bixbyite indium sesquioxide, H–O defect pair (H$_\text{i}$–O$_\text{i}$), total magnetic moment 1 μB for q = +2 and 0 μB for q = +1, metastable configuration at q = +1 by r2SCAN (remark: the pair isn't bound at some charges; this method missed its lab check) => trap level E$_{t}$ − E$_{v}$ (2+/1+) 0.00 eV, trap depth E$_{c}$ − E$_{t}$ (2+/1+) 1.67 eV
normal spinel magnesium aluminium oxide, Sc substituting for Mg (Sc$_\text{Mg}$) by HSE06 (remark: less sure for a partly filled d or f shell; the host's gap may be too narrow; this method missed its lab check) => trap level E$_{t}$ − E$_{v}$ (1+/0) 6.81 eV, trap depth E$_{c}$ − E$_{t}$ (1+/0) 0.37 eV
diamond cubic elemental silicon in Fd$\bar{3}$m, cubic, N–Zn defect pair (N$_\text{Si}$–Zn$_\text{Si}$), overall spin moment 1 μB when the defect charge is 0, 0 μB when it is -1 by HISS (remark: this method missed its lab check) => trap level E$_{t}$ − E$_{v}$ (0/1-) 0.36 eV, trap depth E$_{c}$ − E$_{t}$ (0/1-) 1.06 eV
monoclinic HfO2 in P21/c, La on Hf's site next to Zr on Hf's site, net spin 2 μB at charge +1 and 1 μB at charge 0 by HSE06 (remark: the host itself traps this carrier about as well) => trap level E$_{t}$ − E$_{v}$ (1+/0) 0.32 eV, trap depth E$_{c}$ − E$_{t}$ (1+/0) 5.39 eV
ordered Hf$_{0.5}$Zr$_{0.5}$O$_{2}$ in Pc, monoclinic, Rh substituting for Hf (Rh$_\text{Hf}$), total magnetic moment 0 μB for q = -3 and 1 μB for q = -4, metastable configuration at q = -3 by DD-r2SCAN (remark: it has rearranged away from the named sites; one charge is never the lowest (negative U)) => trap level E$_{t}$ − E$_{v}$ (3-/4-) 5.03 eV, trap depth E$_{c}$ − E$_{t}$ (3-/4-) 1.30 eV
zinc-blende Ge$_{0.5}$Si$_{0.5}$, Nb substituting for Si (Nb$_\text{Si}$) by r2SCAN with HSE06 band edges (remark: less sure for a partly filled d or f shell) => trap level E$_{t}$ − E$_{v}$ (1+/0) 0.17 eV, trap level E$_{t}$ − E$_{v}$ (0/1-) 0.44 eV, trap depth E$_{c}$ − E$_{t}$ (0/1-) 0.66 eV
Pb2ZrTiO6 in R3m, Ru on Zr's site by DD-RSH-CAM (remark: less sure for a partly filled d or f shell; a charge may not be stable) => trap level E$_{t}$ − E$_{v}$ (4+/2+) 0.13 eV, trap depth E$_{c}$ − E$_{t}$ (4+/2+) 4.29 eV
adatom of vanadium on free-standing monolayer 2H-WS2 by r2SCAN+rVV10 with spin–orbit coupling (remark: such values missed their lab check) => trap level E$_{t}$ − E$_{v}$ (2+/1+) -0.60 eV, trap depth E$_{c}$ − E$_{t}$ (2+/1+) 2.32 eV, vacuum-referenced (+2/+1) charge transition level -6.33 eV, trap level E$_{t}$ − E$_{v}$ (1+/0) 0.75 eV, trap depth E$_{c}$ − E$_{t}$ (1+/0) 0.96 eV, vacuum-referenced (+1/0) charge transition level -4.97 eV
W_Hf–V_S complex in free-standing monolayer 1T-HfS$_{2}$ by HSE06 (remark: an unsure charge correction; a charge is only barely stable; such values missed their lab check) => trap level E$_{t}$ − E$_{v}$ (1-/2-) 2.70 eV, trap depth E$_{c}$ − E$_{t}$ (1-/2-) -0.52 eV, vacuum-referenced (-1/-2) charge transition level -4.36 eV
hexagonal gallium mononitride, Si–vacancy defect pair (Si$_\text{Ga}$–v$_\text{Ga}$), overall spin moment 1 μB when the defect charge is -1, 0 μB when it is -2 by HSE06 => trap level E$_{t}$ − E$_{v}$ (1-/2-) 1.87 eV, trap depth E$_{c}$ − E$_{t}$ (1-/2-) 1.34 eV
rutile magnesium difluoride in P4$_{2}$/mnm, tetragonal, Ir substituting for Mg (Ir$_\text{Mg}$) by DD-RSH-CAM (remark: spin-orbit coupling matters here, and is left out; less sure for a partly filled d or f shell; a charge may not be stable; the host's gap may be too wide) => trap level E$_{t}$ − E$_{v}$ (1-/2-) 12.90 eV, trap depth E$_{c}$ − E$_{t}$ (1-/2-) 1.31 eV, trap level E$_{t}$ − E$_{v}$ (2-/3-) 13.05 eV, trap depth E$_{c}$ − E$_{t}$ (2-/3-) 1.16 eV
rock-salt lead monoselenide in Fm$\bar{3}$m, cubic, La substituting for Pb (La$_\text{Pb}$) by DD-RSH-CAM + a hydrogenic model with r2SCAN's band mass (remark: spin-orbit coupling matters here, and is left out; less sure for a partly filled d or f shell; this method missed its lab check) => trap level E$_{t}$ − E$_{v}$ (1+/0) 0.54 eV, trap depth E$_{c}$ − E$_{t}$ (1+/0) 0.00 eV
4H-carborundum in P6$_{3}$mc, hexagonal, C–Mg defect pair (C$_\text{Si}$–Mg$_\text{Si}$), one Si(h) and one Si(k) site, total magnetic moment 2 μB in charge state 0 and 1 μB in charge state -1, metastable configuration for charge -1 by HISS (remark: the spin is unsure; this method missed its lab check) => trap level E$_{t}$ − E$_{v}$ (0/1-) 0.98 eV, trap depth E$_{c}$ − E$_{t}$ (0/1-) 2.70 eV
cubic boron monoarsenide in F$\bar{4}$3m, cubic, I substituting for As (I$_\text{As}$) by DD-RSH-CAM => trap level E$_{t}$ − E$_{v}$ (2+/1+) 0.95 eV, trap depth E$_{c}$ − E$_{t}$ (2+/1+) 0.85 eV, trap level E$_{t}$ − E$_{v}$ (1+/0) 1.42 eV, trap depth E$_{c}$ − E$_{t}$ (1+/0) 0.37 eV
extra Co atom in methyl-doped organosilicate glass (SiCOH) at one CH3 to three Si, lowest-energy site per supercell, averaged over supercells by DD-PBE0 on r2SCAN geometries (remark: not checked against measurements; the glass is a bond-switching model) => trap level E$_{t}$ − E$_{v}$ (2+/1+) 4.60 eV, trap level E$_{t}$ − E$_{v}$ (1+/0) 6.34 eV, trap level E$_{t}$ − E$_{v}$ (0/1-) 8.12 eV
tetragonal barium titanium oxide in P4mm, tetragonal, Ce substituting for Ba (Ce$_\text{Ba}$) by DD-RSH-CAM (remark: the perfect host is probably unstable at 0 K; less sure for a partly filled d or f shell; not checked against measurements) => trap level E$_{t}$ − E$_{v}$ (2+/1+) 2.06 eV, trap depth E$_{c}$ − E$_{t}$ (2+/1+) 2.26 eV, trap level E$_{t}$ − E$_{v}$ (1+/0) 3.69 eV, trap depth E$_{c}$ − E$_{t}$ (1+/0) 0.63 eV
hafnium(IV) silicate in I4$_{1}$/amd, tetragonal, Ti–H defect pair (Ti$_\text{Hf}$–H$_\text{i}$), minimum-energy configuration at every charge state by HSE06 (remark: not checked against measurements) => trap level E$_{t}$ − E$_{v}$ (1+/0) 3.32 eV, d(E$_{T}$ − E$_{V}$)/dp, +1/0 level 29 meV/GPa, d[E$_{C}$ − ε(+1/0)]/dP -4 meV/GPa
monoclinic zirconium oxide, Al–Cl defect pair (Al$_\text{Zr}$–Cl$_\text{O}$), minimum-energy configuration at every charge state by HSE06 (remark: not checked against measurements) => trap level E$_{t}$ − E$_{v}$ (0/1-) 5.11 eV, d(E$_{T}$ − E$_{V}$)/dp, 0/-1 level 8 meV/GPa, d[E$_{C}$ − ε(0/-1)]/dP -12 meV/GPa
diamond-cubic Ge in Fd-3m, Cd on Ge's site, in its lowest form at each charge by r2SCAN => trap level E$_{t}$ − E$_{v}$ (1-/2-) 0.16 eV, d(E$_{T}$ − E$_{V}$)/dp, -1/-2 level 9 meV/GPa, d[E$_{C}$ − ε(-1/-2)]/dP 38 meV/GPa [lab value: Ge (Fd-3m): defect level above the valence band 0.06 eV (for Cd, double acceptor, first ionisation level)]
NH2 on Te's site in free-standing monolayer 2H-MoTe2 by HSE06 (remark: the same atoms are lower as another defect; such values missed their lab check) => trap level E$_{t}$ − E$_{v}$ (0/1-) 1.30 eV, trap depth E$_{c}$ − E$_{t}$ (0/1-) 0.27 eV, vacuum-referenced (0/-1) charge transition level -3.92 eV
ordered GeSe$_{0.25}$S$_{0.75}$ in P$\bar{1}$, triclinic, Sb substituting for Se (Sb$_\text{Se}$), ordered alloy by r2SCAN+rVV10 with HSE06 band edges (remark: a charge may not be stable; this method missed its lab check) => trap level E$_{t}$ − E$_{v}$ (1+/0) 0.20 eV, trap depth E$_{c}$ − E$_{t}$ (1+/0) 1.41 eV, trap level E$_{t}$ − E$_{v}$ (0/1-) 0.29 eV, trap depth E$_{c}$ − E$_{t}$ (0/1-) 1.32 eV
zinc-blende ZnS in F-43m, interstitial Pd by G0W0@r2SCAN + r2SCAN relaxation energies (remark: a lower state may be missing; less sure for a partly filled d or f shell; the host's gap may be too narrow; not converged with the cell's size; not checked against measurements) => trap level E$_{t}$ − E$_{v}$ (1+/0) 1.09 eV
Sb atom dissolved interstitially in amorphous SiBCN with 8% H content, lowest-energy site per supercell, averaged over supercells by PBEsol on r2SCAN geometries (remark: not checked against measurements; the glass is a bond-switching model; the guest binds to a flaw of the glass in some cells; charge or spin leaves the guest in some cells; this method may prefer other sites) => trap level E$_{t}$ − E$_{v}$ (3+/1+) 0.57 eV
beta-trisilicon tetranitride in P6$_{3}$/m, hexagonal, Ge–H defect pair (Ge$_\text{Si}$–H$_\text{i}$), total magnetic moment 1 μB for q = -2 and 0 μB for q = -3, metastable configuration at q = -2 by r2SCAN (remark: it has rearranged away from the named sites; one charge is never the lowest (negative U); the pair isn't bound at some charges; this method missed its lab check) => trap level E$_{t}$ − E$_{v}$ (2-/3-) 3.93 eV, trap depth E$_{c}$ − E$_{t}$ (2-/3-) 1.06 eV
alpha-aluminium oxide, Sc substituting for Al (Sc$_\text{Al}$), overall spin moment 1 μB when the defect charge is +1, 0 μB when it is 0 by HISS (remark: this method missed its lab check) => trap level E$_{t}$ − E$_{v}$ (1+/0) 0.59 eV, trap depth E$_{c}$ − E$_{t}$ (1+/0) 8.85 eV
beta-Ga2O3 in C2/m, Zr on Ga's site next to a vacancy of O, on the Ga site with 6 O neighbours at a mean 2.00 Å and the O site with 3 Ga neighbours at a mean 1.87 Å, net spin 1 μB at charge +2 and 0 μB at charge +1, in a metastable form at charge +2 by r2SCAN (remark: one charge is never the lowest (negative U); the pair isn't bound at some charges; this method missed its lab check) => trap level E$_{t}$ − E$_{v}$ (2+/1+) 0.69 eV, trap depth E$_{c}$ − E$_{t}$ (2+/1+) 2.33 eV
boron nitride in F-43m, Cu replacing B, M_tot = 1 μ_B at q = -1, M_tot = 0 μ_B at q = -2 by r2SCAN (remark: this method missed its lab check) => trap level E$_{t}$ − E$_{v}$ (1-/2-) 3.14 eV, trap depth E$_{c}$ − E$_{t}$ (1-/2-) 1.85 eV
an extra Co atom in amorphous GeS2, mean over cells' lowest sites by PBEsol on r2SCAN geometries (remark: not checked against measurements; a learned potential made the glass; the guest binds to a flaw of the glass in some cells; charge or spin leaves the guest in some cells; inside a band) => trap level E$_{t}$ − E$_{v}$ (2+/1+) -0.39 eV
one Sr atom incorporated in the a-SiC:H network with 42% H, lowest-energy site per supercell, averaged over supercells by r2SCAN+rVV10 on r2SCAN geometries (remark: not checked against measurements; the glass is a bond-switching model; a charge between them is left out, as it didn't stay on the guest) => trap level E$_{t}$ − E$_{v}$ (2+/0) 0.95 eV
Aurivillius-phase strontium bismuth tantalum oxide in Cmc2$_{1}$, orthorhombic, B substituting for O (B$_\text{O}$), substitutional site 8b, coordination number 1 with Ta ligands, mean bond length at the site 1.89 Å by HSE06 (remark: a charge may not be stable; an unsure finite-size correction; the host's gap is unsure) => trap level E$_{t}$ − E$_{v}$ (5+/3-) 3.61 eV, trap depth E$_{c}$ − E$_{t}$ (5+/3-) 0.15 eV
rutile germanium oxide, Si–vacancy defect pair (Si$_\text{Ge}$–v$_\text{O}$), minimum-energy configuration at every charge state by DD-r2SCAN (remark: not checked against measurements) => trap level E$_{t}$ − E$_{v}$ (2+/0) 3.38 eV, d(E$_{T}$ − E$_{V}$)/dp, +2/0 level -2 meV/GPa, d[E$_{C}$ − ε(+2/0)]/dP 54 meV/GPa
iron atom replacing zirconium in a free-standing 1T-ZrSe$_{2}$ monolayer by rev-vdW-DF2 (remark: such values missed their lab check) => trap level E$_{t}$ − E$_{v}$ (1-/2-) 0.66 eV, trap depth E$_{c}$ − E$_{t}$ (1-/2-) -0.21 eV, vacuum-referenced (-1/-2) charge transition level -5.10 eV